* orthorhombic ZrTi2N4 [Cmcm]: HSE06 theoretical energy gap 0.0 eV